DFT results

- Mn2OTe (space group P-6m2): DFT-PBE magnetic moment 0.00 μB/atom
- intermetallic VCu6Sn6 (space group Cmmm): DFT-PBE magnetic moment 0.00 μB/atom
- SrFe2Ge2O8 (space group P-3): PBE+U magnetic moment 0.00 μB/atom
- L21 Ni2MnGa: WC magnetic moment 1.02 μB/atom [experiment: saturation moment per atom = 1.05 μB]
- intermetallic HfV (space group Pm-3m): WC (remark: not the ground state) magnetic moment 1.12 μB/atom
- Rb2Fe2Ta4O13 (rubidium iron tantalum oxide) (space group C2/m): DFT-r2SCAN magnetic moment 0.38 μB/atom
- K2CoI4 (space group P21/m): optB88-vdW magnetic moment 0.43 μB/atom
- CsKMoF6 (cesium potassium molybdenum fluoride) (space group F-43m): DFT (LDA) magnetic moment 0.22 μB/atom
- PdNi (space group R-3m): revTPSS magnetic moment 0.54 μB/atom
- W3ReSe8 (tungsten rhenium selenide) (space group P-6m2), uniaxial ε_[11-20] = +1.6%, ε_⊥ = 0: DFT (LDA) magnetic moment 0.00 μB/atom
- intermetallic Ir2CoAl3 (space group C2/m), ε_[010] = -2.4%, uniaxial: DFT-PBEsol magnetic moment 0.05 μB/atom
- Mn6InZnN2 (manganese indium zinc nitride) (space group P4/mmm): DFT-PBEsol magnetic moment 0.69 μB/atom
- CdMnSSe (space group R3m), +1% (0001) biaxial strain: DFT-PBEsol magnetic moment 0.00 μB/atom
- MnSnO3 (manganese tin oxide) (space group R-3), cell parameters taken from MnGeO3: DFT-PBE magnetic moment 0.00 μB/atom
- intermetallic MnAg (space group Pm-3m): DFT-PBE (remark: not the ground state) magnetic moment 2.08 μB/atom
- AlB2-type ErSi2, -1% (0001) biaxial strain: DFT-PBEsol magnetic moment 0.73 μB/atom
- intermetallic CoIr (space group R-3m): DFT-PBEsol (remark: not the ground state; doubtful) magnetic moment 0.70 μB/atom
- TaCrN2 (space group P3m1): DFT (LDA) magnetic moment 0.32 μB/atom
- SmSbTe (space group P4/nmm), +1.5% shear, axes [110] and [001]: DFT-HSE06 (remark: doubtful: the run may have ended in a false, metastable or unconverged electronic or spin state) magnetic moment 1.68 μB/atom
- γ′-Ni3Al (space group Pm-3m), external pressure of 4 GPa: DFT-PBEsol magnetic moment 0.17 μB/atom [experiment: Ni3Al (Pm-3m) at ambient pressure: saturation moment per atom = 0.0563 μB (magnetization measurement)]
- NdPd2As2 (neodymium palladium arsenide) (space group I4/mmm): DFT-PBE magnetic moment 0.68 μB/atom
- intermetallic CoAl (space group Cm): DFT (LDA) magnetic moment 0.00 μB/atom
- intermetallic CoPt2Ni (space group Pmmm), +3% (100) biaxial strain: DFT-PBEsol magnetic moment 0.81 μB/atom
- intermetallic Ti4Al3Ru (space group Im-3m): DFT-PBE magnetic moment 0.00 μB/atom